DFT results

GaN (P63mc) with Sn on 6.25% of the N sites (2.7×10²¹ cm⁻³), periodic array of neutral dopants, at the undoped r2SCAN lattice, no spin-orbit coupling
functional: TASK on r2SCAN geometries
remark: not checked against measurements
theoretical mean energy of the majority-spin Sn p level in the gap relative to the VBM: 1.24 eV
theoretical E − E_V at the bottom of the majority-spin Sn p gap level: 0.64 eV
theoretical E_top of the majority-spin Sn p gap level − E_VBM: 1.73 eV
electron occupancy of the spin-up (majority) Sn p level in the gap: 100 %
majority-spin Sn p gap-level weight on Sn: 35 %